First-principles data

Within SevenNet-l3i5 (machine-learned potential), SrIrZn2 [R3m] is found to have a GH of 18.55 GPa, a VRH-averaged elastic modulus E of 50.75 GPa, a c11 of 137.8 GPa, a c12 of 79.08 GPa, a c13 of 26.18 GPa and a c33 of 82.03 GPa.

Sn3AsO4F3 [R3] was studied in r2SCAN meta-GGA (remark: without LO-TO splitting), where its ω_max(Γ) equals 848 cm^-1.